First-principles data

compound; symmetry; case; method; remark; result
N₃VW₂; Amm2; [010]–[100] shear strain: +4.5%; r²SCAN; -; "mean nearest-neighbour distance 2.111 angstrom; shortest bond length from N to its first coordination sphere 2.095 angstrom; longest N–X distance (X = first-shell neighbor) 2.212 angstrom"
Co4HfZrNi4; Cmmm; on the lattice of Co4HfZrSi4; GGA-PBEsol; -; "mean nearest-neighbour distance 2.329 angstrom; ⟨d⟩ from the Ni site to its 5 NNs 2.245 angstrom"
ordered MoS₀.₂₅Te₁.₇₅; P3m1; [11̄00]–[112̄0] shear strain: +2.25%; rev-vdW-DF2; -; "mean nearest-neighbour distance 2.674 angstrom; shortest bond length from Te to its first coordination sphere 2.713 angstrom; longest Te–X distance (X = first-shell neighbor) 2.748 angstrom"
Al₂CoRu; I4/mmm; [100] axis strained by +2%, remaining dimensions unchanged; GGA-PBEsol; -; "mean nearest-neighbour distance 2.516 angstrom; shortest bond length from Co to its first coordination sphere 2.514 angstrom; longest Co–X distance (X = first-shell neighbor) 2.560 angstrom"
NbSn2SSe5; -; sheet, +2% biaxial strain in its plane; GGA-PBE; -; "mean nearest-neighbour distance 2.621 angstrom; distance between the outermost atomic planes 3.323 angstrom; shortest bond length from S to its first coordination sphere 2.618 angstrom; longest S–X distance (X = first-shell neighbor) 2.657 angstrom"
Fe₃Ni₂; P4/mmm; +1.5% (100) biaxial strain, out-of-plane dimension fixed; GGA-PBE; -; "mean nearest-neighbour distance 2.500 angstrom; shortest bond length from Ni to its first coordination sphere 2.500 angstrom; longest Ni–X distance (X = first-shell neighbor) 2.551 angstrom"
ordered Ta₀.₅Nb₀.₅P; Imm2; -3% (010) biaxial strain, out-of-plane dimension fixed; GGA-PBEsol; -; "mean nearest-neighbour distance 2.464 angstrom; shortest bond length from P to its first coordination sphere 2.453 angstrom; longest P–X distance (X = first-shell neighbor) 2.476 angstrom"
HfSnSe2Te2; -; sheet; GGA-PBE; -; "mean nearest-neighbour distance 2.757 angstrom; distance between the outermost atomic planes 3.419 angstrom; lattice constant a 3.867 angstrom; b-axis lattice constant 7.035 angstrom; ⟨d⟩ from the Sn site to its 6 NNs 2.903 angstrom"
CTa₂; Pbcn; lattice fixed to that of Mo₂C; GGA-PBEsol; -; "mean nearest-neighbour distance 2.089 angstrom; ⟨d⟩ from the Ta site to its 3 NNs 2.100 angstrom"
NbS₄Se₄Sn₃; -; isolated sheet; GGA-PBE; -; "mean nearest-neighbour distance 2.584 angstrom; distance between the outermost atomic planes 3.404 angstrom; lattice constant a 3.710 angstrom; b-axis lattice constant 13.24 angstrom; ⟨d⟩ from the Nb site to its 6 NNs 2.567 angstrom"
Al₅Mo₃Ru₃; Cm; +2.4% (001) biaxial strain, out-of-plane dimension fixed; GGA-PBEsol; -; "mean nearest-neighbour distance 2.603 angstrom; shortest bond length from Ru to its first coordination sphere 2.506 angstrom; longest Ru–X distance (X = first-shell neighbor) 2.905 angstrom"
NbSe₂; P3̄m1; lattice fixed to that of NbS₂; PBE+D3(BJ); -; "mean nearest-neighbour distance 2.556 angstrom; ⟨d⟩ from the Se site to its 3 NNs 2.556 angstrom"
In₉La₁₁Ni₄; Cmmm; [001]–[010] shear strain: +3.38%; GGA-PBEsol; -; "mean nearest-neighbour distance 2.974 angstrom; shortest bond length from In to its first coordination sphere 2.938 angstrom; longest In–X distance (X = first-shell neighbor) 3.782 angstrom"
Bi₂FeO₆Ru; R3; -1.5% (0001) biaxial strain, out-of-plane dimension fixed; GGA-PBEsol; -; "mean nearest-neighbour distance 2.051 angstrom; shortest bond length from Bi to its first coordination sphere 2.346 angstrom; longest Bi–X distance (X = first-shell neighbor) 2.424 angstrom"
BaPbZr2O6; Cm; -2.25% biaxial strain in the (100) plane, other dimensions held; GGA-PBEsol; -; "mean nearest-neighbour distance 2.137 angstrom; shortest bond length from Zr to its first coordination sphere 2.017 angstrom; longest Zr–X distance (X = first-shell neighbor) 2.127 angstrom"
ordered Sr₀.₅Ca₀.₅TiO₃; Imm2; lattice fixed to that of SrCaZr₂O₆; r²SCAN; -; "mean nearest-neighbour distance 2.009 angstrom; ⟨d⟩ from the Ti site to its 6 NNs 2.056 angstrom"
CoPd; R3̄m; -2.25% (0001) biaxial strain, out-of-plane dimension fixed; GGA-PBEsol; not the ground state; "mean nearest-neighbour distance 2.580 angstrom; shortest bond length from Co to its first coordination sphere 2.580 angstrom; longest Co–X distance (X = first-shell neighbor) 2.585 angstrom"
ordered CsNbI₁.₅Br₁.₅; Amm2; +1% (001) biaxial strain, out-of-plane dimension fixed; LDA; -; "mean nearest-neighbour distance 2.876 angstrom; shortest bond length from Br to its first coordination sphere 2.671 angstrom; longest Br–X distance (X = first-shell neighbor) 2.748 angstrom"
Co₂IrTa; P4/mmm; [110]–[001] shear strain: +1.12%; GGA-PBE; -; "mean nearest-neighbour distance 2.633 angstrom; shortest bond length from Ta to its first coordination sphere 2.633 angstrom; longest Ta–X distance (X = first-shell neighbor) 2.661 angstrom"
Co₆Ge₆Hf; P6/mmm; +2.4% (0001) biaxial strain, out-of-plane dimension fixed; GGA-PBEsol; -; "mean nearest-neighbour distance 2.440 angstrom; shortest bond length from Hf to its first coordination sphere 2.607 angstrom; longest Hf–X distance (X = first-shell neighbor) 3.189 angstrom"
S₂Se₂VW; P3m1; +2% (0001) biaxial strain, out-of-plane dimension fixed; PBE+D3(BJ); -; "mean nearest-neighbour distance 2.436 angstrom; shortest bond length from W to its first coordination sphere 2.424 angstrom; longest W–X distance (X = first-shell neighbor) 2.544 angstrom"
HfSeTe; -; isolated sheet, +2.4% in-plane biaxial strain; GGA-PBE; -; "mean nearest-neighbour distance 2.774 angstrom; distance between the outermost atomic planes 3.252 angstrom; shortest bond length from Se to its first coordination sphere 2.700 angstrom; longest Se–X distance (X = first-shell neighbor) 2.700 angstrom"
SrPbF4; P4/nmm; on the lattice of BaPbF4; PBE+D3(BJ); -; "mean nearest-neighbour distance 2.365 angstrom; ⟨d⟩ from the Sr site to its 4 NNs 2.530 angstrom"
SSeV; -; isolated sheet; r²SCAN; -; "mean nearest-neighbour distance 2.403 angstrom; distance between the outermost atomic planes 3.185 angstrom; lattice constant a 3.264 angstrom; b-axis lattice constant 5.654 angstrom; ⟨d⟩ from the V site to its 6 NNs 2.429 angstrom"
B2 MgAg; Pm-3m; +3% uniaxial strain along [110], other dimensions held; GGA-PBE; -; "mean nearest-neighbour distance 2.887 angstrom; shortest bond length from Mg to its first coordination sphere 2.887 angstrom; longest Mg–X distance (X = first-shell neighbor) 2.945 angstrom"
PtS₅SeSn₂; Cm; +3% (100) biaxial strain, out-of-plane dimension fixed; PBE+D3(BJ); -; "mean nearest-neighbour distance 2.481 angstrom; shortest bond length from S to its first coordination sphere 2.392 angstrom; longest S–X distance (X = first-shell neighbor) 2.638 angstrom"
CoFeNiPd; Pmmm; [100] axis strained by -3%, remaining dimensions unchanged; GGA-PBEsol; -; "mean nearest-neighbour distance 2.488 angstrom; shortest bond length from Fe to its first coordination sphere 2.488 angstrom; longest Fe–X distance (X = first-shell neighbor) 2.572 angstrom"
HfSe₂; -; isolated sheet; GGA-PBE; -; "mean nearest-neighbour distance 2.689 angstrom; distance between the outermost atomic planes 3.152 angstrom; lattice constant a 3.773 angstrom; ⟨d⟩ from the Hf site to its 6 NNs 2.689 angstrom"
GePbSnTe₄; -; isolated sheet, +1.6% in-plane biaxial strain; GGA-PBEsol; -; "mean nearest-neighbour distance 2.950 angstrom; distance between the outermost atomic planes 10.85 angstrom; shortest bond length from Ge to its first coordination sphere 2.862 angstrom; longest Ge–X distance (X = first-shell neighbor) 3.046 angstrom"
SrBaTi2O6; P4/mmm; on the lattice of SrBaHf2O6; GGA-PBEsol; -; "mean nearest-neighbour distance 2.221 angstrom; ⟨d⟩ from the Ti site to its 6 NNs 2.067 angstrom"
TiSnO4; Cmmm; on the lattice of GeSnO4; GGA-PBEsol; -; "mean nearest-neighbour distance 1.944 angstrom; ⟨d⟩ from the Ti site to its 6 NNs 1.944 angstrom"
ordered GeS₀.₅Se₀.₅; -; isolated sheet, +0.5% in-plane biaxial strain; GGA-PBEsol; -; "mean nearest-neighbour distance 2.442 angstrom; distance between the outermost atomic planes 2.489 angstrom; shortest bond length from Se to its first coordination sphere 2.514 angstrom; longest Se–X distance (X = first-shell neighbor) 2.644 angstrom"